1. P substituting for Sc at the Σ3 (112)[1-10] symmetric tilt grain boundary in L12 Al3Sc, 0.61 solute atoms per nm²: RPBE (remark: not checked against measurements) segregation energy from the same sort of site in bulk Al3Sc (negative if bound) (most stable site) -1.70 eV